Computed values

crystal	symmetry	case	experimental value	theory	result
Ba12 Cu1 Pd5	C2/m, No. 12	-	-	r²SCAN	twice the first moment of the Eliashberg function α²F(ω) 10.3 meV²; logarithmic average phonon frequency ω_log in r2SCAN 5.6 meV
Ga3 In1 Se4	P6_3mc, No. 186	-	-	r2SCAN+rVV10	phonon thermal conductivity κ_ph in the direction where it is highest, from the Boltzmann equation with r2SCAN at room temperature 16.53 W/m·K
chalcopyrite BeSiP2	-	-	-	r²SCAN	mass density 2.46 g/cm3; energy relative to competing phases -153 meV/atom; cohesive energy per atom 4.27 eV per atom
Ag2NiMnO4	P2/m	-	-	HSE06	wavenumber of the most intense infrared band calculated with HSE06 419 cm-1; HSE06 I_IR of the most intense line 2215 km/mol per formula unit; total IR intensity per unit volume (HSE06) 56.35 km/mol per Å³; strongest IR line intensity normalized to the sum of all IR intensities, calculated with HSE06 42 %; HSE06 maximum zone-center phonon frequency without the non-analytical term correction 666 cm-1
Mo2 O6 V1	P4_2/mnm, No. 136	-	-	HSE06	theoretical direct gap E_g^dir 0.46 eV
ScHf2NbCo8	R3m	(01-18) surface, no spin	-	PBEsol	surface energy 2.73 J/m2
InAl2P3	Cc	-	-	r2SCANh	theoretical energy band gap 2.42 eV
Cl6 K1 Nb1	C2/c, No. 15	-	-	HSE06	theoretical direct gap E_g^dir 3.26 eV
Mg1 Mo2 O4	Fd-3m, No. 227	-	-	r2SCAN+U+rVV10	mass density 5.54 g/cm3; energy relative to competing phases 6 meV/atom
Mg1 N1 Y3	Pm-3m, No. 221	-	-	linear response in r2SCAN	λ_e-ph 0.32
Sn3 Te3 Y10	P-62m, No. 189	-	-	r2SCAN+rVV10, harmonic	min. cell-doubling phonon freq. (r2SCAN, imaginary as negative) 44 cm-1; r2SCAN wavenumber of the highest optical mode at Γ excluding the non-analytical term 211 cm-1; r2SCAN wavenumber of the lowest Γ-point optical phonon (negative when imaginary) 72 cm-1; ⟨ω_ph⟩ (r2SCAN) 123 cm-1; r2SCAN-calculated energy of zero-point motion 22.9 meV/atom; upper-to-lower edge frequency ratio of the lowest phonon band gap (r2SCAN, 1 if no gap) 1
F1 H1 Mg1 O1	Pnma, No. 62	-	-	r2SCAN's bands fitted to HSE06's (with spin-orbit coupling)	band-gap energy of the bands employed, from HSE06 with spin-orbit coupling (SOC) 6.84 eV
Bi1 Pd2 Pr5	I4/mcm, No. 140	-	-	r2SCAN+rVV10	cell volume per atom 28.9 Å^3/atom
N2 Pb1 Sc3	P6_3/mmc, No. 194	-	-	r²SCAN	formation enthalpy -1.63 eV per atom
Hf1 O4 Sn1	Cmmm, No. 65	-	-	strained cells' levels (r2SCAN, without spin-orbit coupling)	conduction-band deformation potential 6.1 eV
Al6 Mo1 Nb1	P4/mmm, No. 123	-	-	r²SCAN	elastic shear modulus 110 GPa; Young modulus 262 GPa
Ba4 Ga1 O1	P2_1/m, No. 11	-	-	rev-vdW-DF2	formation enthalpy -1.01 eV per atom
Nb3 Pd1(1 1 0) surface	Pm-3n, No. 223	-	-	r²SCAN	surface energy 2.59 J/m2
O6 Pb1 Sn1 Ti2	Amm2, No. 38	-	-	r²SCAN	mass density 6.40 g/cm3; cohesive energy per atom 5.76 eV per atom
C2 Hf3 O1	C2/m, No. 12	wavelength: 633, thickness: 10	-	PBEsol, from the optical spectrum	ω_p,intra 4.72 eV
Cd2SiO5	Imm2	temperature: 300	-	Boltzmann equation in PET-MAD, on a structure that the potential relaxed and DFT didn't	κ_C/(κ_P + κ_C) at room temperature (phonon BTE, ML potential) 16.26 %; 4-phonon scattering normalised by total scattering for heat-transporting modes at room temperature (phonon Boltzmann equation, MLFF) 24.4 %; MFP below which phonons contribute 50% of κ_lat at room temperature (ML potential, BTE) 30.8 nm; κ_ph(300 K) along a from Boltzmann transport with a machine-learned force field 1.63 W/m·K; κ_ph,b (300 K, MLIP + BTE) 1.00 W/m·K; c-axis κ_lat at room temperature from Boltzmann transport with a machine-learned force field 1.56 W/m·K
hexagonal WC	P-6m2	-	WC (fcc, Fm-3m): superconducting temperature = 10 K	anisotropic Eliashberg theory in r2SCAN	anisotropic Eliashberg T_c (r2SCAN) 0.0 K
Ba1 Lu2 O4	Cmcm, No. 63	-	-	PBE0	cell volume per atom 15.1 Å^3/atom
Hf1 O5 Sc2	Cmc2_1, No. 36	-	-	HSE06	theoretical direct gap E_g^dir 6.58 eV